Computed values

Within HSE06 (partly with r²SCAN force constants) + T-matrix and Boltzmann transport, In on Si's site in 3C-SiC in F-43m (charge -1, no free-carrier scattering, 1e20 defects/cm³) (remark: the same calculation in r2SCAN missed its lab check on dopants that give free carriers; the defect's scattering is probably a little low; may not be converged in the phonon mesh; from a small supercell, whose images affect the defect strongly) is found to have a reduction of the lattice thermal conductivity at 300 K of 60 % and an added thermal resistivity at 300 K of 2.8 m K/kW.

Iron replacing gallium (Fe_Ga) in hexagonal gallium nitride (neutral defect with 5 unpaired electrons, concentration 1 × 10²⁰ cm⁻³, directionally averaged) was studied in PBEsol (partly with r²SCAN force constants) + T-matrix and Boltzmann transport (remark: the same calculation in r2SCAN missed its lab check; leaves out scattering by the defect's spin or reorientation), where its reduction of the lattice thermal conductivity at 300 K equals 11 % and its added thermal resistivity at 300 K equals 0.57 m K/kW.

Within HSE06 (partly with r²SCAN force constants) + T-matrix and Boltzmann transport, a substitutional chlorine dopant (Cl_C) in cubic diamond (carbon) (charge state +2, 1 unpaired electron, free-carrier scattering neglected, defect concentration 1 × 10²⁰ cm⁻³) (remark: the same calculation in r2SCAN missed its lab check on dopants that give free carriers; leaves out scattering by the defect's spin or reorientation; from a small supercell, whose images affect the defect strongly; the force constants are rough) is found to have a reduction of the lattice thermal conductivity at 300 K of 77 % and an added thermal resistivity at 300 K of 1.3 m K/kW.

Within r²SCAN + T-matrix and Boltzmann transport, Si on P's site in zinc-blende BP in F-43m (charge -1, no free-carrier scattering, 1e20 defects/cm³) (remark: this method missed its lab check on dopants that give free carriers; the change in the bonds probably reaches beyond the atoms calculated) is found to have a reduction of the lattice thermal conductivity at 300 K of 5.9 % and an added thermal resistivity at 300 K of 0.13 m K/kW.

Iron replacing aluminum (Fe_Al) in wurtzite aluminum nitride (orientation-averaged, defect charge +1, spin moment 4 μB, concentration 1·10²⁰ cm⁻³, neglecting scattering by free electrons and holes) was studied in r²SCAN + T-matrix and Boltzmann transport (remark: this method missed its lab check on dopants that give free carriers; the defect's scattering is probably a little low; leaves out scattering by the defect's spin or reorientation; sensitive to a small gap between the defect's levels), where its reduction of the lattice thermal conductivity at 300 K equals 56 % and its added thermal resistivity at 300 K equals 3.7 m K/kW.

As on Mg's site in MgO in Fm-3m (charge +3, no free-carrier scattering, 1e20 defects/cm³) was studied in r²SCAN + T-matrix and Boltzmann transport (remark: this method missed its lab check on dopants that give free carriers; the defect's scattering is probably a little low), where its reduction of the lattice thermal conductivity at 300 K equals 26 % and its added thermal resistivity at 300 K equals 6.5 m K/kW.

Chlorine replacing phosphorus (Cl_P) in B3 aluminum phosphide (+2 charge state, 1 × 10²⁰ defects per cm³, excluding phonon scattering by free carriers) was studied in HSE06 (partly with r²SCAN force constants) + T-matrix and Boltzmann transport (remark: the same calculation in r2SCAN missed its lab check on dopants that give free carriers; the defect's scattering is probably a little low), where its reduction of the lattice thermal conductivity at 300 K equals 52 % and its added thermal resistivity at 300 K equals 10 m K/kW.

Within PBEsol (partly with r²SCAN force constants) + T-matrix and Boltzmann transport, H on O's site in monoclinic HfO2 in P21/c (threefold O site, charge -1, H relaxed off the site, no free-carrier scattering, 1e20 defects/cm³, averaged over directions) (remark: the same calculation in r2SCAN missed its lab check on dopants that give free carriers; the defect's scattering is probably a little low; the change in the bonds probably reaches beyond the atoms calculated; the host's anharmonic force constants fit less well than usual; rough, as an atom is too loosely held to be harmonic) is found to have a reduction of the lattice thermal conductivity at 300 K of 23 % and an added thermal resistivity at 300 K of 23 m K/kW.

Sodium replacing indium (Na_In) in bixbyite indium(III) oxide (C2 site of the In sublattice, no net charge, 1x10^20 defects per cm^3) was studied in r²SCAN + T-matrix and Boltzmann transport (remark: this method missed its lab check), where its reduction of the lattice thermal conductivity at 300 K equals 21 % and its added thermal resistivity at 300 K equals 19 m K/kW.

Within HSE06 (partly with r²SCAN force constants) + T-matrix and Boltzmann transport, niobium replacing zinc (Nb_Zn) in wurtzite zinc oxide in P6_3mc (charge state +3, free-carrier scattering neglected, defect concentration 1 × 10²⁰ cm⁻³, directionally averaged) (remark: the same calculation in r2SCAN missed its lab check on dopants that give free carriers; the defect's scattering is probably a little low; the change in the bonds probably reaches beyond the atoms calculated) is found to have a reduction of the lattice thermal conductivity at 300 K of 49 % and an added thermal resistivity at 300 K of 18 m K/kW.

Within HSE06 (partly with r²SCAN force constants) + T-matrix and Boltzmann transport, chlorine replacing oxygen (Cl_O) in α-aluminum oxide (charge state +1, free-carrier scattering neglected, defect concentration 1 × 10²⁰ cm⁻³, directionally averaged) (remark: the same calculation in r2SCAN missed its lab check on dopants that give free carriers; the defect's scattering is probably a little low) is found to have a reduction of the lattice thermal conductivity at 300 K of 14 % and an added thermal resistivity at 300 K of 4.3 m K/kW.

Within PBEsol (partly with r²SCAN force constants) + T-matrix and Boltzmann transport, germanium replacing gallium (Ge_Ga) in indium gallium zinc oxide in R3m (ordered approximant, 1e20 defects/cc, each with charge +1, excl. free-carrier scattering, directional avg.) (remark: the same calculation in r2SCAN missed its lab check on dopants that give free carriers; the defect's scattering is probably a little low; the real, disordered material conducts heat much less well; probably a little high, from the phonon mesh) is found to have a reduction of the lattice thermal conductivity at 300 K of 1.9 % and an added thermal resistivity at 300 K of 0.83 m K/kW.

Within HSE06 (partly with r²SCAN force constants) + T-matrix and Boltzmann transport, interstitial Cu in diamond-cubic Ge in Fd-3m (charge +1, no free-carrier scattering, 1e20 defects/cm³) (remark: the same calculation in r2SCAN missed its lab check on dopants that give free carriers; rough, as an atom is too loosely held to be harmonic; rough, as it relaxed to another structure than r2SCAN's; that move may be an artifact of one k-point) is found to have a reduction of the lattice thermal conductivity at 300 K of 43 % and an added thermal resistivity at 300 K of 11 m K/kW.

Tin replacing aluminum (Sn_Al) in zincblende aluminum arsenide (+1 charge state, 1 × 10²⁰ defects per cm³, excluding phonon scattering by free carriers) was studied in r²SCAN + T-matrix and Boltzmann transport (remark: this method missed its lab check on dopants that give free carriers; the defect's scattering is probably a little low), where its reduction of the lattice thermal conductivity at 300 K equals 61 % and its added thermal resistivity at 300 K equals 16 m K/kW.

Gallium replacing indium (Ga_In) in zincblende indium phosphide (charge q = 0, n_def = 1×10²⁰ cm⁻³) was studied in HSE06 (partly with r²SCAN force constants) + T-matrix and Boltzmann transport (remark: the same calculation in r2SCAN missed its lab check), where its reduction of the lattice thermal conductivity at 300 K equals 37 % and its added thermal resistivity at 300 K equals 8.2 m K/kW.

Within r²SCAN + T-matrix and Boltzmann transport, beryllium replacing gallium (Be_Ga) in zincblende gallium arsenide in F-43m (-1 charge state, 1 × 10²⁰ defects per cm³, excluding phonon scattering by free carriers) (remark: this method missed its lab check on dopants that give free carriers; the defect's scattering is probably a little low) is found to have a reduction of the lattice thermal conductivity at 300 K of 22 % and an added thermal resistivity at 300 K of 6.8 m K/kW.

Within r²SCAN + T-matrix and Boltzmann transport, iron replacing gallium (Fe_Ga) in alpha-gallium(III) oxide (neutral defect with 5 unpaired electrons, concentration 1 × 10²⁰ cm⁻³, directionally averaged) (remark: this method missed its lab check; leaves out scattering by the defect's spin or reorientation) is found to have a reduction of the lattice thermal conductivity at 300 K of 0.46 % and an added thermal resistivity at 300 K of 0.29 m K/kW.

Chromium replacing germanium (Cr_Ge) in zincblende GeSi in F-43m (ordered supercell, q = 0, 2 unpaired spins, defect density 1e20 cm⁻³) was studied in PBEsol (partly with r²SCAN force constants) + T-matrix and Boltzmann transport (remark: the same calculation in r2SCAN missed its lab check; leaves out scattering by the defect's spin or reorientation; from a small supercell, whose images affect the defect strongly; the real, disordered material conducts heat much less well), where its reduction of the lattice thermal conductivity at 300 K equals 56 % and its added thermal resistivity at 300 K equals 12 m K/kW.

Within PBEsol (partly with r²SCAN force constants) + T-matrix and Boltzmann transport, As on Ga's site in zinc-blende GaP in F-43m (charge +2, no free-carrier scattering, 1e20 defects/cm³) (remark: the same calculation in r2SCAN missed its lab check on dopants that give free carriers; the defect's scattering is probably a little low) is found to have a reduction of the lattice thermal conductivity at 300 K of 24 % and an added thermal resistivity at 300 K of 3.3 m K/kW.

Within HSE06 (partly with r²SCAN force constants) + T-matrix and Boltzmann transport, zinc in an interstitial position (Zn_i) in diamond cubic silicon in Fd-3m (charge state +1, 1 unpaired electron, free-carrier scattering neglected, defect concentration 1 × 10²⁰ cm⁻³) (remark: the same calculation in r2SCAN missed its lab check on dopants that give free carriers; leaves out scattering by the defect's spin or reorientation) is found to have a reduction of the lattice thermal conductivity at 300 K of 53 % and an added thermal resistivity at 300 K of 6.6 m K/kW.

Aluminum in an interstitial position (Al_i) in c-boron nitride (+3 charge state, 1 × 10²⁰ defects per cm³, excluding phonon scattering by free carriers) was studied in HSE06 (partly with r²SCAN force constants) + T-matrix and Boltzmann transport (remark: the same calculation in r2SCAN missed its lab check on dopants that give free carriers; the defect's scattering is probably a little low), where its reduction of the lattice thermal conductivity at 300 K equals 66 % and its added thermal resistivity at 300 K equals 2.1 m K/kW.